Calculated properties

* bare ruthenium(0001), reaction AlHMe2 → AlCH3* + H* + CH3* (in which further bonds part too; AlHMe2 = hydridodimethylaluminium), 1.01 nm² surface unit cell: optB88-vdW//r²SCAN+rVV10 (remark: not checked against measurements) reaction energy (from the separated reactants to the adsorbed products, with the surface annealed) -3.15 eV
* TiN(100) (clean surface), reaction RuCpEt(CO)2 → Ru(C5H5)Et(CO)* + CO* (RuCpEt(CO)2 = dicarbonyl(cyclopentadienyl)(ethyl)ruthenium) at a full inhibitor layer of bis(dimethylamino)dimethylsilane (bound by SiMe2(NMe2)2 → SiC4H12N* + C2H6N*; 1.1 per nm²), supercell area 1.78 nm², p_gas = 10 Pa: transition-state theory on r²SCAN+rVV10 (remark: not checked against measurements; from a constrained structure, not a true saddle; its electronic state is in doubt; the product can fall back, so it assumes a further step that takes 1 s; with estimated vibrations) log10 of the net rate per site in s⁻¹, ignoring competing reactions (150 °C) -19.2, log10 of the net rate per site in s⁻¹, ignoring competing reactions (250 °C) -18.7, log10 of the net rate per site in s⁻¹, ignoring competing reactions (350 °C) -18.3
* amorphous SiO₂ surface with an OH density of 4.1 nm⁻², reaction [C7H17NO2Si]H* + Ru(EtCp)2 → [C7H17NO2Si]Ru(EtCp)* + EtCpH (Ru(EtCp)2 = bis(ethylcyclopentadienyl)ruthenium) at a full inhibitor layer of (3-aminopropyl)triethoxysilane (bound by APTES + H* → SiC7H18NO2* + C2H6O; 1.4 per nm²), supercell area 1.45 nm², p_gas = 10 Pa: transition-state theory on rev-vdW-DF2//r²SCAN+rVV10 (remark: not checked against measurements; one patch of a glass that a learned potential made; the separated products may be too high; the slab has a lower form; with estimated vibrations) Arrhenius activation energy of desorption of the gaseous product (250 °C) 0.99 eV, log10 of the rate constant of desorption of the gaseous product in s⁻¹ (250 °C) 11.0
* amorphous HfO₂ surface with an OH density of 6.7 nm⁻², tetrakis(dimethylamido)hafnium adsorbed on a full inhibitor layer of (dimethylamino)dimethyl(3,3,3-trifluoropropyl)silane (bound by SiMe2(C2H4CF3)(NMe2) + H* → SiC5H10F3* + C2H7N; 1.7 per nm²), 1.19 nm² surface unit cell: r²SCAN+rVV10 (remark: not checked against measurements; one patch of a glass that a learned potential made) molecular adsorption energy (negative if bound) -0.80 eV